monoclinic TaHfTeSSe2 in C2/m by HSE06+D3(BJ) (remark: doubtful: it includes the strain energy of another functional's geometry) => energy of mixing from HfTaS2Se2 and HfTaTe2Se2 in the P2/m structure 12.07 meV/atom